Simulation summary

Crystal	Space group	Case	Functional	Remark	Result
K2SnCl4I2	I4/mmm	using the Rb2SnCl4I2 cell parameters	GW (G0W0 from r2SCAN)	-	calculated band gap 3.72 eV
scandium tungsten hafnium nitride (Sc3WHf3N8)	R-3m	-	MACE-MPA-0 (machine-learned potential)	-	heat of formation -1.64 eV atom⁻¹
CBr3F (fluorotribromomethane)	Pnma	pressurized to 4.5 GPa	rVV10	-	lowest zone-center optical phonon frequency (negative if imaginary) 35.80 cm⁻¹
WCoCu4	F-43m	-	rMS-RPBEl	doubtful: it includes the strain energy of another functional's geometry	heat of formation 0.31 eV atom⁻¹
C15 ScCo2	-	-	PBEsol+DMFT	-	largest long-lived d-shell local moment in the paramagnetic state 0.269 μ_B; largest unscreened (instantaneous) d-shell local moment 1.461 μ_B; mass enhancement m*/m 1.483
Sc6Co3AsP2	C2	pressurized to 5 GPa	BEEF-vdW	-	N(E) within ~0.4 eV of E_F 0.699 states/eV per atom
CaPtInSn intermetallic	Cmc21	pressurized to 2 GPa	DFT-LDA	-	volume per atom 21.1 Å3/atom
La4Ir3Zn intermetallic	Pmm2	ε_[100] = +3%, uniaxial	r²SCAN	-	N(E) within ~0.2 eV of E_F 0.643 states/eV per atom; strain-induced change in total energy 4.094 meV per atom; σ (uniaxial, tension positive) 1.780 GPa